NaFe6Ge6 (Immm) by r²SCAN -> average volume per atom 13.9 Å3/atom
Ti5Fe3 (Immm, no. 71), double counting: fixed, bands: pbesol, kelvin: 600 by PBEsol+DMFT at 600 K with a fixed double counting, paramagnetic -> paramagnetic DMFT band gap 0.0 eV, mass enhancement m*/m from DFT+DMFT 1.24, DMFT electronic specific heat coefficient per formula unit 16.9 mJ/(mol K²), DMFT long-time local moment along one axis in the paramagnetic state, maximum over sites 0.18 μ_B, largest equal-time local moment ⟨m_z²⟩^(1/2) from dynamical mean-field theory (DMFT) 1.70 μ_B
TiMnFe4 (F-43m, no. 216), (2 1 1) facet by r²SCAN -> γ_surf 2.41 J/m²
wolframite-type manganese molybdate by a test of r2SCAN+U's magnetic order (no splitting calculated) (remark: not an altermagnet) -> average altermagnetic splitting ⟨ΔE⟩ from HSE06 0.000 eV
K12Au5Bi (Immm, no. 71) by r²SCAN -> ρ_calc 3.86 g cm⁻³, decomposition energy (negative if stable) 32 meV/atom, cohesive energy 1.93 eV atom⁻¹, total density of states (TDOS) at E_F 0.37 per eV per atom
Rb3AuGe4 (Pmmn, no. 59) by HISS -> calculated HISS band gap 1.38 eV, calculated difference between the lowest direct and fundamental band gaps (E_dir − E_g) in HISS 0.21 eV
Na2La(CO3)(PO4) (P21/m, no. 11) by HSE06 -> calculated smallest direct band-gap energy E_g,dir 6.03 eV
YAlTe3 (Cmc21) by r2SCAN+rVV10 -> average volume per atom 34.3 Å3/atom
SrSc2F8 (I-42m, no. 121), (0 0 1) facet by r²SCAN -> γ_surf 0.58 J/m²
Y3Ni4As4 (Immm, no. 71) by r²SCAN -> average volume per atom 16.5 Å3/atom
ilmenite nickel(II) titanate by r2SCAN+DMFT at 600 K, paramagnetic -> largest equal-time local moment ⟨m_z²⟩^(1/2) from dynamical mean-field theory (DMFT) 1.89 μ_B, DMFT long-time local moment along one axis in the paramagnetic state, maximum over sites 1.85 μ_B, paramagnetic DMFT band gap 3.6 eV
Ba2VO4 (P21/c, no. 14) by r2SCAN+U (remark: the magnetic order is undecided) -> magnetization M 0.14 Bohr magnetons per atom